DFT (r2SCAN) run on CaPtOF2 (space group Pmm2) finished: net magnetic moment = 0.0 μB per atom
DFT (r2SCAN) run on AlSi2C2N (space group P6_3mc) finished: net magnetic moment = 0.0 μB per atom